DFT results

With RPBE-D3//r2SCAN+rVV10, we obtain for hexafluorobutadiene adsorbed on bare anatase TiO2(101) (associative (non-dissociative) adsorption at 0.86 nm⁻²) (remark: not checked against measurements; at best metastable, as a reacted form is lower in r2SCAN+rVV10) an adsorption energy (negative if bound) of -0.41 eV.